Compound  Case  Theory  Remark  Result
K2Se(111) (Fm-3m) on a HfSe3(001) (P21/m) substrate  -  r2SCAN+rVV10  -  ideal work of separation 0.25 J m-2; shortest nearest-neighbour distance across the interface 3.38 Å; interfacial dipole -1.51 eV
Hf3Al3C5(0001) (P63/mmc) on an AuSn(0001) (P63/mmc) substrate  -  r2SCAN+rVV10  -  ideal work of separation 2.38 J m-2; shortest nearest-neighbour distance across the interface 2.39 Å; contact potential difference Φ(film) − Φ(substrate) -0.88 eV
a-Al0.9B0.1O1.5/4H-SiC interface  -  r2SCAN with hybrid band edges  a learned potential made the glass  VBO (semiconductor relative to the insulator) 3.036 eV
YScO3–BiY0.5Ga0.5O3 heterointerface, (001) orientation, at the in-plane lattice constant of YScO3  -  a dielectric-dependent hybrid with spin–orbit coupling  this method failed a lab check: barrier for electrons  CBO (second layer relative to the first layer) -2.197 eV
PtSi(101) (Pnma) on a CsICl2(11-20) (R-3m) substrate  -  r2SCAN+rVV10  this method failed a lab check: work of separation  ideal work of separation 1.12 J m-2
P42/nmc Nb4O5(101) on Pmc21 AlInN2(110) [wurtzite (10-10)]  -  r2SCAN+rVV10 with HSE06 band edges  this method failed a lab check: a barrier's change between two metals on one substrate  Schottky barrier height for electrons 0.02 eV; Schottky barrier height for holes 2.50 eV
WC(10-10) (P-6m2) on a CoAl2O4(100) (Fd-3m) substrate  -  r2SCAN+rVV10  -  shortest nearest-neighbour distance across the interface 1.44 Å; interfacial dipole 0.01 eV
TiSb2(110) (I4/mcm) deposited on ZrSiO4(110) (I41/amd)  -  r2SCAN+rVV10 with HSE06 band edges  this method failed a lab check: a barrier's change between two metals on one substrate  Schottky barrier height for electrons 1.89 eV; Schottky barrier height for holes 4.60 eV
Er5Si3/Si(100) interface, with Se segregation  -  r2SCAN with HSE06 band edges  this method failed its lab check; 4f levels left out  Schottky barrier height for electrons 0.30 eV; Schottky barrier height for holes 0.82 eV
Ta(110) on AlF3(10−10) (rhombohedral trifluoride structure)  -  r2SCAN+rVV10  -  interfacial distance 1.90 Å
TiN(100) (Fm-3m) on an AgInTe2(001) (I-42d) substrate  -  r2SCAN+rVV10  this method failed a lab check: work of separation  ideal work of separation 0.81 J m-2
NiGa/InAlP2(001) interface  -  r2SCAN with HSE06 band edges  this method failed a lab check: a barrier's change between two contacts on one III–V crystal; this method failed a lab check: a barrier's change between two nitrides or other such compounds on Si or Ge  Schottky barrier height for electrons 1.22 eV; Schottky barrier height for holes 1.01 eV
β-Ga1.75In0.25O3–β-AlGaO3 heterointerface, (−201) orientation, at the in-plane lattice constant of β-Ga2O3  -  a dielectric-dependent hybrid with spin–orbit coupling  -  CBO (second layer relative to the first layer) 0.885 eV; theoretical energy gap of the first layer 4.871 eV; theoretical energy gap of the second layer 6.054 eV
Au(111) on SnO2(100) (rutile structure)  -  r2SCAN+rVV10  -  interfacial distance 2.07 Å
I4mm Pb2ZrTiO6(110) [perovskite (100)] on I-4 Cu2ZnSnSe4(100)  -  r2SCAN+rVV10  -  ideal work of separation 0.34 J m-2; shortest nearest-neighbour distance across the interface 2.93 Å; interfacial dipole 0.60 eV
Sb_Si at the Al(001)/Si(001) interface  1.69 × 10¹⁴ atoms per square centimeter  r²SCAN  the contact is strongly strained; a lone dopant may differ; an idealized interface; this method failed its lab check  substitutional impurity energy in the bulk of the silicon, referenced to the principal interfacial site 1.27 eV; substitutional dopant energy in the sixth silicon atomic layer from the interface, referenced to the primary interface site 1.03 eV; energy change on moving the impurity from the main interface site to a substitutional site in the third atomic layer of Si 0.65 eV; energy for Si-site substitution in the second atomic layer of Si with respect to the main interfacial site 0.47 eV; energy on the substitutional site in the first atomic layer of Si relative to the main interface site 0.00 eV; energy on the substitutional site in the first atomic layer of Al relative to the main interface site 0.14 eV